Within LDA, intermetallic Y<sub>3</sub>Zn<sub>2</sub>Ga (space group P4/mmm) is found to have a lowest optical phonon frequency at Γ (imaginary shown as negative) of 80.37 1/cm.